Calculated properties

r2SCAN+D3(BJ) gives Sb3Se4 (R-3m) a density of states within about 0.2 eV of the Fermi energy of 0.407 states/eV per atom.
GGA-PBEsol predicts that the (110) face of Zn3Al (P4/mmm) (thickness t = 5.9 Å) (remark: doubtful) has a density of states within about 0.2 eV of the Fermi energy of 0.460 states/eV per atom.
r2SCAN+SOC predicts that the (110) face of CaMgAgGa (F-43m) (thickness t = 7.3 Å) has a density of states within about 0.2 eV of the Fermi energy of 0.514 states/eV per atom.
GGA-PBEsol predicts that the (001) surface of La4YSe5 (I4/m) (9.0 Å film) (remark: doubtful) has a density of states within about 0.2 eV of the Fermi energy of 0.513 states/eV per atom.
LDA predicts that MoFe2Pt3 (P4/mmm) has a density of states within about 0.2 eV of the Fermi energy of 0.697 states/eV per atom, a spin polarization near the Fermi level of -15.93 % and a largest atomic spin magnetic moment of 2.880 Bohr magnetons.
HISS gives the (110) surface of Fe3Pt2Ni (P4/mmm) (11.2 Å film) a density of states within about 0.2 eV of the Fermi energy of 0.259 states/eV per atom, a spin polarization near the Fermi level of -10.64 % and a largest atomic spin magnetic moment of 3.585 Bohr magnetons.
optB88-vdW predicts that a (10-10) film of Ta2NbP3 (thickness ≈ 10 Å, indexed as {11-20} in the underlying hexagonal cell, Ti substituted for the outermost Ta) has a density of states within about 0.2 eV of the Fermi energy of 0.678 states/eV per atom.
vdW-DF-cx gives La3IrNi2Zn3 (P-62m) a density of states within about 0.2 eV of the Fermi energy of 0.660 states/eV per atom.
LDA predicts that MnCoPtGa (F-43m) has a density of states within about 0.2 eV of the Fermi energy of 0.375 states/eV per atom, a mean Fermi velocity ⟨vF⟩ of 5.046 10⁵ m/s, a spin polarization near the Fermi level of 18.18 % and a largest atomic spin magnetic moment of 3.411 Bohr magnetons.
r2SCAN+SOC predicts that the (100) surface of YRh3P (I4mm) (3.9 Å film) has a density of states within about 0.2 eV of the Fermi energy of 0.498 states/eV per atom.
r²SCAN predicts that a (110) film of NiSe (~9 Å thick, outermost Se replaced by S) has a density of states within about 0.2 eV of the Fermi energy of 0.893 states/eV per atom.
HSE gives the (10-10) surface of NiAl5 (P-3m1) (7.3 Å film) a density of states within about 0.2 eV of the Fermi energy of 0.344 states/eV per atom.
r²SCAN predicts that the (11-20) face of ZrNb3N4 (P-6m2) (thickness t = 7.5 Å) has a density of states within about 0.2 eV of the Fermi energy of 0.588 states/eV per atom.
rev-vdW-DF2 predicts that the (110) surface of Ru2CoNi2Al5 (P4mm) (8.3 Å film) has a density of states within about 0.2 eV of the Fermi energy of 0.557 states/eV per atom.
LDA gives a (100) film of Sr2CoPtO6 (about 8 Å thick, with S for the outermost O) a density of states within about 0.2 eV of the Fermi energy of 0.729 states/eV per atom, a spin polarization near the Fermi level of -24.62 % and a largest atomic spin magnetic moment of 2.170 Bohr magnetons.
r²SCAN gives a (101) film of Fe6Co2N (thickness: approx. 8 Å, indexing: ordered cell, substitution: Cu for outermost Co) a density of states within about 0.2 eV of the Fermi energy of 0.511 states/eV per atom, a spin polarization near the Fermi level of -42.47 % and a largest atomic spin magnetic moment of 2.883 Bohr magnetons.
HSE predicts that the (100) surface of La2Sc2Ge2N (I4/mmm) (8.7 Å film) has a density of states within about 0.2 eV of the Fermi energy of 0.480 states/eV per atom.
HISS gives the (100) surface of SrAg4Ge2 (Cmmm) (4.4 Å film) a density of states within about 0.2 eV of the Fermi energy of 0.302 states/eV per atom.
vdW-DF-cx predicts that the (001) face of Ti3W (Cmcm) (thickness t = 8.8 Å) has a density of states within about 0.2 eV of the Fermi energy of 1.403 states/eV per atom.
r²SCAN gives the (001) face of Sc2Mo2C3 (C2/m) (thickness t = 15.5 Å) a density of states within about 0.2 eV of the Fermi energy of 0.512 states/eV per atom.
vdW-DF3-opt1 predicts that the (001) face of TiTa (P4/nmm) (thickness t = 19.3 Å) has a density of states within about 0.2 eV of the Fermi energy of 1.645 states/eV per atom.
AM05 predicts that BaZnAl2 (R-3m) has a density of states within about 0.2 eV of the Fermi energy of 0.596 states/eV per atom and a mean Fermi velocity ⟨vF⟩ of 4.936 10⁵ m/s.
HSE predicts that Mo3N2 (R-3m) has a density of states within about 0.2 eV of the Fermi energy of 0.416 states/eV per atom.
vdW-DF3-opt1 gives the (10-10) face of LaPd2Ga (P6_3/mmc) (thickness t = 3.8 Å) a density of states within about 0.2 eV of the Fermi energy of 0.778 states/eV per atom.
r²SCAN gives a (11-20) film of LiZrSe2 (~11 Å thick, outermost Se replaced by Te) a density of states within about 0.2 eV of the Fermi energy of 0.307 states/eV per atom.
optPBE-vdW gives the (100) face of Ca2Rh2Sb (C2/c) (thickness t = 19.2 Å) a density of states within about 0.2 eV of the Fermi energy of 0.374 states/eV per atom.
GGA-PBEsol gives the (100) face of CaGa4 (I4/mmm) (thickness t = 10.8 Å) (remark: doubtful) a density of states within about 0.2 eV of the Fermi energy of 0.348 states/eV per atom.
r²SCAN predicts that the (110) face of LaY3In2 (Pmc2_1) (thickness t = 9.3 Å) has a density of states within about 0.2 eV of the Fermi energy of 0.791 states/eV per atom.
HSE predicts that Mo3MnAl2C2 (P3m1) has a density of states within about 0.2 eV of the Fermi energy of 0.312 states/eV per atom, a spin polarization near the Fermi level of 15.72 % and a largest atomic spin magnetic moment of 2.809 Bohr magnetons.
HISS gives the (11-20) face of Co4ZnGa3 (R-3m) (thickness t = 8.0 Å) (remark: doubtful: the cells may be in different spin or electronic states, so their differences needn't come from the stated change) a density of states within about 0.2 eV of the Fermi energy of 0.312 states/eV per atom.
r²SCAN gives the (10-10) surface of ScNiSn (P-62m) (12.3 Å film) a density of states within about 0.2 eV of the Fermi energy of 0.589 states/eV per atom.
GGA-PBEsol predicts that the (110) face of Hf3TaMn4 (P4/mmm) (thickness t = 10.9 Å) has a density of states within about 0.2 eV of the Fermi energy of 1.112 states/eV per atom, a spin polarization near the Fermi level of -43.63 % and a largest atomic spin magnetic moment of 2.362 Bohr magnetons.